- monoclinic copper(II) selenite (CuSeO3) in P21/c, T = 600 K: r²SCAN+rVV10 frequency ω at which the normalized cumulative κL reaches 50% 49 cm-1, frequency ω at which the normalized cumulative κL reaches 90% 175 cm-1
- trigonal EuMg2Bi2 in P-3m1, T = 300 K: r²SCAN+rVV10 frequency ω at which the normalized cumulative κL reaches 50% 50 cm-1, frequency ω at which the normalized cumulative κL reaches 90% 75 cm-1
- tetragonal Cu2InGaS4 in I-4, T = 600 K: r2SCAN frequency ω at which the normalized cumulative κL reaches 50% 38 cm-1, frequency ω at which the normalized cumulative κL reaches 90% 62 cm-1
- perovskite dysprosium cobaltate, T = 600 K: r²SCAN+U frequency ω at which the normalized cumulative κL reaches 50% 72 cm-1, frequency ω at which the normalized cumulative κL reaches 90% 281 cm-1